Simulation summary

## InAl7N8 [Cm], Sb on In's site, an ordered alloy, with chemical potentials relative to the elements of -0.5 eV for Sb and 0 eV for In
r2SCAN with HSE06 band edges results
remark: not checked against measurements
defect formation energy ΔHD,q (q = +2, EF = EV): -2.29 eV
defect formation energy ΔHD,q (q = +1, EF = EV): 0.83 eV
defect formation energy ΔHD,q (q = 0, EF = EV): 4.22 eV
defect formation energy ΔHD,q (q = -1, EF = EV): 8.80 eV
defect formation energy ΔHD,q (q = -2, EF = EV): 13.71 eV
formation energy ΔEf with the Fermi level at the center of the bandgap: 2.24 eV

## α-quartz germanium dioxide, magnesium atom occupying a germanium lattice site (Mg_Ge), in the growth that favours it most, with chemical potentials relative to the elements of -5.38 eV for Mg and -3.08 eV for Ge
r2SCAN with HSE06 band edges + a polaron self-interaction correction results
remark: not checked against measurements
defect formation energy ΔHD,q (q = -1, EF = EV): 7.12 eV
formation energy ΔEf with the Fermi level at the center of the bandgap: 4.37 eV

## Al7ScN8 [Cm], rhenium atom occupying a scandium lattice site (Re_Sc), an ordered alloy, in the growth that favours it most, with chemical potentials relative to the elements of 0 eV for Re and -3.33 eV for Sc
r2SCAN with HSE06 band edges results
remark: the host itself is unstable; the chemical potentials are unsure; not checked against measurements
defect formation energy ΔHD,q (q = +2, EF = EV): -2.67 eV
defect formation energy ΔHD,q (q = +1, EF = EV): 0.05 eV
defect formation energy ΔHD,q (q = 0, EF = EV): 3.57 eV
defect formation energy ΔHD,q (q = -1, EF = EV): 8.11 eV
defect formation energy ΔHD,q (q = -2, EF = EV): 12.87 eV
formation energy ΔEf with the Fermi level at the center of the bandgap: 2.68 eV

## bixbyite indium oxide [Ia-3], nitrogen atom occupying an oxygen lattice site (N_O), in the growth that favours it most, with chemical potentials relative to the elements of -1.03 eV for N and -3.07 eV for O
r2SCAN with HSE06 band edges results
remark: not checked against measurements
defect formation energy ΔHD,q (q = +3, EF = EV): -0.96 eV
defect formation energy ΔHD,q (q = +2, EF = EV): 0.16 eV
defect formation energy ΔHD,q (q = 0, EF = EV): 2.88 eV
defect formation energy ΔHD,q (q = -1, EF = EV): 4.92 eV

## ferroelectric LiNbO3 [R3c], interstitial W, in the growth that favours it most, with chemical potentials relative to the elements of 0 eV for W
r2SCAN with HSE06 band edges results
remark: a lower state may be missing; an unsure finite-size correction; the guest may have taken a host atom's site; not checked against measurements
defect formation energy ΔHD,q (q = +6, EF = EV): -19.02 eV
defect formation energy ΔHD,q (q = +5, EF = EV): -15.79 eV
formation energy ΔEf with the Fermi level at the center of the bandgap: -3.93 eV

## sinoite (disilicon dinitride oxide), scandium atom occupying a silicon lattice site (Sc_Si), in the growth that favours it most, with chemical potentials relative to the elements of -3.87 eV for Sc and -1.6 eV for Si
r2SCAN with HSE06 band edges results
remark: not converged with the cell's size; an unsure finite-size correction; not checked against measurements
defect formation energy ΔHD,q (q = -3, EF = EV): 18.18 eV

## GeSi3 [P-4m2], aluminum atom occupying a germanium lattice site (Al_Ge), an ordered alloy, in the growth that favours it most, with chemical potentials relative to the elements of 0 eV for Al and 0 eV for Ge
r2SCAN with HSE06 band edges results
remark: not checked against measurements
defect formation energy ΔHD,q (q = -1, EF = EV): 1.20 eV
formation energy ΔEf with the Fermi level at the center of the bandgap: 0.73 eV

## dysprosium oxide (Dy2O3) [Ia-3], tantalum interstitial (Ta_i), in the growth that favours it most, with chemical potentials relative to the elements of 0 eV for Ta
r2SCAN with HSE06 band edges results
remark: a lower state may be missing; the guest's 4f shell is frozen; not checked against measurements
defect formation energy ΔHD,q (q = +2, EF = EV): -2.36 eV
defect formation energy ΔHD,q (q = +1, EF = EV): 1.84 eV
defect formation energy ΔHD,q (q = 0, EF = EV): 6.36 eV
defect formation energy ΔHD,q (q = -1, EF = EV): 11.39 eV

## Al3YN4 [Cm], gallium atom occupying an aluminum lattice site (Ga_Al), an ordered alloy, on the 2a site with 4 N neighbours at a mean 1.96 Å, in the growth that favours it most, with chemical potentials relative to the elements of 0 eV for Ga and -1.96 eV for Al
r2SCAN with HSE06 band edges results
remark: a lower state may be missing; the host itself is unstable; the chemical potentials are unsure; not checked against measurements
defect formation energy ΔHD,q (q = 0, EF = EV): -0.21 eV
defect formation energy ΔHD,q (q = -1, EF = EV): 3.94 eV
defect formation energy ΔHD,q (q = -2, EF = EV): 7.38 eV
formation energy ΔEf with the Fermi level at the center of the bandgap: -0.21 eV

## monoclinic hafnium oxide, fluorine interstitial (F_i), in the growth that favours it most, with chemical potentials relative to the elements of -2.79 eV for F
r2SCAN with HSE06 band edges results
remark: a lower state may be missing; not checked against measurements
defect formation energy ΔHD,q (q = 0, EF = EV): 3.08 eV
defect formation energy ΔHD,q (q = -1, EF = EV): 4.09 eV
formation energy ΔEf with the Fermi level at the center of the bandgap: 1.25 eV

## zinc-blende GaAs [F-43m], Sn on Ga's site, in the growth that favours it most, with chemical potentials relative to the elements of -0.14 eV for Sn and -0.9 eV for Ga
r2SCAN with HSE06 band edges + a hydrogenic model with r2SCAN's band mass results
remark: not checked against measurements
defect formation energy ΔHD,q (q = 0, EF = EV): 0.95 eV

## t-zirconia, platinum atom occupying a zirconium lattice site (Pt_Zr), with the pure elements as reservoirs
hybrid DFT (HSE06) results
remark: a hybrid suits this metal reservoir poorly; not checked against measurements
defect formation energy ΔHD,q (q = -2, EF = EV): 16.74 eV
defect formation energy ΔHD,q (q = -4, EF = EV): 25.23 eV

## zincblende silicon carbide, arsenic interstitial (As_i), in the growth that favours it most, with chemical potentials relative to the elements of 0 eV for As
r2SCAN with HSE06 band edges results
remark: a lower state may be missing; an unsure finite-size correction; the guest may have taken a host atom's site; not checked against measurements
defect formation energy ΔHD,q (q = +5, EF = EV): 4.03 eV

## β-silicon nitride, boron interstitial (B_i), in the growth that favours it most, with chemical potentials relative to the elements of -0.51 eV for B
r2SCAN with HSE06 band edges results
remark: a lower state may be missing; not checked against measurements
defect formation energy ΔHD,q (q = +2, EF = EV): 1.24 eV
defect formation energy ΔHD,q (q = -1, EF = EV): 10.89 eV
defect formation energy ΔHD,q (q = -2, EF = EV): 15.63 eV

## MgO [Fm-3m], La on Mg's site, in the growth that favours it most, with chemical potentials relative to the elements of -0.37 eV for La and -0.07 eV for Mg
r2SCAN with HSE06 band edges results
remark: not checked against measurements
defect formation energy ΔHD,q (q = +1, EF = EV): -0.78 eV
formation energy ΔEf with the Fermi level at the center of the bandgap: 2.49 eV

## aluminum antimonide (AlSb), tellurium atom occupying an antimony lattice site (Te_Sb), in the growth that favours it most, with chemical potentials relative to the elements of -0.88 eV for Te and -0.48 eV for Sb
r2SCAN+rVV10 with HSE06 band edges results
remark: not checked against measurements
defect formation energy ΔHD,q (q = +1, EF = EV): -0.49 eV
defect formation energy ΔHD,q (q = -1, EF = EV): 2.93 eV
formation energy ΔEf with the Fermi level at the center of the bandgap: 0.38 eV

## quartz (silica) [P3_221], lithium atom occupying a silicon lattice site (Li_Si), in the growth that favours it most, with chemical potentials relative to the elements of -3.14 eV for Li and -6.86 eV for Si
r2SCAN with HSE06 band edges results
remark: not checked against measurements
defect formation energy ΔHD,q (q = 0, EF = EV): 7.13 eV

## cubic perovskite strontium titanate, aluminum atom occupying a strontium lattice site (Al_Sr), in the growth that favours it most, with chemical potentials relative to the elements of -1.8 eV for Al and -2.83 eV for Sr
r2SCAN with HSE06 band edges + a hydrogenic model with r2SCAN's band mass results
remark: not checked against measurements
defect formation energy ΔHD,q (q = 0, EF = EV): 2.11 eV

## zinc telluride (ZnTe), chromium interstitial (Cr_i), with the pure elements as reservoirs
hybrid DFT (HSE06) results
remark: a lower state may be missing; the guest may have taken a host atom's site; a hybrid suits this metal reservoir poorly; not checked against measurements
defect formation energy ΔHD,q (q = 0, EF = EV): 2.06 eV

## zinc-blende ZnSe [F-43m], P on Zn's site, in the growth that favours it most, with chemical potentials relative to the elements of 0 eV for P and -1.5 eV for Zn
r2SCAN with HSE06 band edges results
remark: an unsure finite-size correction; not checked against measurements
defect formation energy ΔHD,q (q = +3, EF = EV): 0.45 eV

## zincblende cadmium sulfide, gallium atom occupying a cadmium lattice site (Ga_Cd), in the growth that favours it most, with chemical potentials relative to the elements of 0 eV for Ga and -0.06 eV for Cd
r2SCAN with HSE06 band edges results
remark: not checked against measurements
defect formation energy ΔHD,q (q = +1, EF = EV): -1.58 eV
formation energy ΔEf with the Fermi level at the center of the bandgap: -0.52 eV

## aluminum arsenide (AlAs), nickel atom occupying an aluminum lattice site (Ni_Al), in the growth that favours it most, with chemical potentials relative to the elements of -0.36 eV for Ni and -1.02 eV for Al
r2SCAN with HSE06 band edges results
remark: an unsure finite-size correction; not checked against measurements
defect formation energy ΔHD,q (q = -3, EF = EV): 7.54 eV

## ceria (CeO2), arsenic atom occupying an oxygen lattice site (As_O), in the growth that favours it most, with chemical potentials relative to the elements of 0 eV for As and -3.28 eV for O
r2SCAN with HSE06 band edges results
remark: a lower state may be missing; not checked against measurements
defect formation energy ΔHD,q (q = +1, EF = EV): 1.93 eV

## rhombohedral antimony telluride, tin atom occupying a tellurium lattice site (Sn_Te), on the 6c site with 3 Sb neighbours at a mean 3.00 Å, in the growth that favours it most, with chemical potentials relative to the elements of -0.34 eV for Sn and -0.22 eV for Te
r2SCAN+rVV10 with HSE06 band edges + a hydrogenic model with r2SCAN's band mass results
remark: an unsure finite-size correction; a lower state may be missing; not checked against measurements
defect formation energy ΔHD,q (q = 0, EF = EV): 1.13 eV
defect formation energy ΔHD,q (q = -1, EF = EV): 1.13 eV

## rhombohedral molybdenum disulfide, gallium atom occupying a molybdenum lattice site (Ga_Mo), in the growth that favours it most, with chemical potentials relative to the elements of -2.04 eV for Ga and -2.97 eV for Mo
r2SCAN+rVV10 with HSE06 band edges results
remark: not checked against measurements
defect formation energy ΔHD,q (q = +2, EF = EV): 4.58 eV
defect formation energy ΔHD,q (q = 0, EF = EV): 3.81 eV
defect formation energy ΔHD,q (q = -1, EF = EV): 4.22 eV
defect formation energy ΔHD,q (q = -2, EF = EV): 5.12 eV
formation energy ΔEf with the Fermi level at the center of the bandgap: 3.51 eV

## YAG (YAG), sulfur atom occupying an oxygen lattice site (S_O), in the growth that favours it most, with chemical potentials relative to the elements of 0 eV for S and -2.56 eV for O
r2SCAN with HSE06 band edges results
remark: not checked against measurements
defect formation energy ΔHD,q (q = +2, EF = EV): -1.01 eV
defect formation energy ΔHD,q (q = +1, EF = EV): 0.99 eV
defect formation energy ΔHD,q (q = 0, EF = EV): 2.76 eV
formation energy ΔEf with the Fermi level at the center of the bandgap: 2.76 eV

## rhombohedral YOF [R-3m], interstitial P, in the growth that favours it most, with chemical potentials relative to the elements of 0 eV for P
r2SCAN with HSE06 band edges results
remark: a lower state may be missing; not checked against measurements
defect formation energy ΔHD,q (q = +2, EF = EV): -1.21 eV
defect formation energy ΔHD,q (q = +1, EF = EV): 2.02 eV
defect formation energy ΔHD,q (q = 0, EF = EV): 6.65 eV
defect formation energy ΔHD,q (q = -1, EF = EV): 9.93 eV
defect formation energy ΔHD,q (q = -2, EF = EV): 15.02 eV
defect formation energy ΔHD,q (q = -3, EF = EV): 19.24 eV

## β-gallium oxide, bismuth atom occupying a gallium lattice site (Bi_Ga), on the 4i site with 6 O neighbours at a mean 2.00 Å, in the growth that favours it most, with chemical potentials relative to the elements of -1.72 eV for Bi and -3.57 eV for Ga
r2SCAN with HSE06 band edges results
remark: not checked against measurements
defect formation energy ΔHD,q (q = +2, EF = EV): -2.02 eV
defect formation energy ΔHD,q (q = +1, EF = EV): -0.20 eV
defect formation energy ΔHD,q (q = 0, EF = EV): 1.91 eV
formation energy ΔEf with the Fermi level at the center of the bandgap: 1.89 eV

## HZO (HfZrO4) [P2_1], copper atom occupying a hafnium lattice site (Cu_Hf), an ordered alloy, in the growth that favours it most, with chemical potentials relative to the elements of -0.47 eV for Cu and -9.21 eV for Hf
r2SCAN with HSE06 band edges results
remark: not checked against measurements
defect formation energy ΔHD,q (q = -3, EF = EV): 10.12 eV
formation energy ΔEf with the Fermi level at the center of the bandgap: 0.62 eV

## PbZrO3 [Pbam], Au on Zr's site, in the growth that favours it most, with chemical potentials relative to the elements of 0 eV for Au and -9.04 eV for Zr
r2SCAN with HSE06 band edges results
remark: not checked against measurements
defect formation energy ΔHD,q (q = +1, EF = EV): 1.76 eV
defect formation energy ΔHD,q (q = 0, EF = EV): 3.02 eV
defect formation energy ΔHD,q (q = -1, EF = EV): 4.18 eV
defect formation energy ΔHD,q (q = -2, EF = EV): 5.76 eV
defect formation energy ΔHD,q (q = -3, EF = EV): 6.87 eV
formation energy ΔEf with the Fermi level at the center of the bandgap: 1.08 eV

## alpha-aluminum fluoride [R-3c], molybdenum interstitial (Mo_i), with the pure elements as reservoirs
hybrid DFT (HSE06) results
remark: a lower state may be missing; a hybrid suits this metal reservoir poorly; not checked against measurements
defect formation energy ΔHD,q (q = 0, EF = EV): 9.31 eV
defect formation energy ΔHD,q (q = -1, EF = EV): 17.96 eV
defect formation energy ΔHD,q (q = -2, EF = EV): 28.15 eV
defect formation energy ΔHD,q (q = -3, EF = EV): 38.58 eV

## rutile magnesium fluoride, tin atom occupying a magnesium lattice site (Sn_Mg), in the growth that favours it most, with chemical potentials relative to the elements of 0 eV for Sn and -4.31 eV for Mg
r2SCAN with HSE06 band edges results
remark: not checked against measurements
defect formation energy ΔHD,q (q = +1, EF = EV): -2.73 eV
defect formation energy ΔHD,q (q = 0, EF = EV): 1.75 eV
defect formation energy ΔHD,q (q = -1, EF = EV): 10.79 eV
defect formation energy ΔHD,q (q = -2, EF = EV): 20.46 eV
formation energy ΔEf with the Fermi level at the center of the bandgap: 1.75 eV